When La3Ni2N3P2 (I4/mmm, no. 139) is calculated with MACE-MPA-0 (machine-learned potential) (remark: without LO-TO splitting), the highest phonon wavenumber at q = 0 (without LO–TO splitting) is 675 cm^-1.
We ran PET-OMAD-S (machine-learned potential) on SrScAuSe3 (P21/m) (remark: without LO-TO splitting) and found that its highest phonon wavenumber at q = 0 (without LO–TO splitting) is 254 cm^-1.
When ordered Zr0.5Ti0.5PdSi (P-4m2, no. 115) is calculated with PBEsol (remark: without LO-TO splitting), the highest phonon wavenumber at q = 0 (without LO–TO splitting) is 335 cm^-1.
When Sc3MoN4 (P2/c, no. 13) is calculated with PET-OMat-S (machine-learned potential) (remark: without LO-TO splitting), the highest phonon wavenumber at q = 0 (without LO–TO splitting) is 622 cm^-1.
When Mn3SnN (Cmcm, no. 63) is calculated with r2SCAN (remark: doubtful: it relaxed to a cell whose proportions differ from the given one's by over 8%; without LO-TO splitting), the highest phonon wavenumber at q = 0 (without LO–TO splitting) is 551 cm^-1.
When TiPo (P6_3/mmc, no. 194) is calculated with PBEsol (remark: without LO-TO splitting), the highest phonon wavenumber at q = 0 (without LO–TO splitting) is 233 cm^-1.
When BaMgAl3 (I-4m2) is calculated with SevenNet-0 (machine-learned potential) (remark: without LO-TO splitting), the highest phonon wavenumber at q = 0 (without LO–TO splitting) is 268 cm^-1.
When ordered Zn0.25Hg0.75S0.25Te0.75 (Pmm2, no. 25) is calculated with PET-OMAD-S (machine-learned potential) (remark: without LO-TO splitting), the highest phonon wavenumber at q = 0 (without LO–TO splitting) is 240 cm^-1.